Calculated properties

crystal & system & functional & remark & A_iso(³¹P) [MHz] & dipolar ³¹P hyperfine coupling T (A∥ = A_iso + 2T) [MHz] \\
\hline
GaP & N at the P position paired with interstitial H, charge 0, spin 1/2, about C3v symmetry, nucleus: P with 4 Ga at 2.36 Å, 9.97 Å from the atom with the most spin, mean of 3 alike & DFT-HSE06 & the isotropic part lacks core polarization & 5.04 & 0.14 \\